HfBrCl (No. 129) / PET-OMat-S (machine-learned potential) / bulk modulus: 79 GPa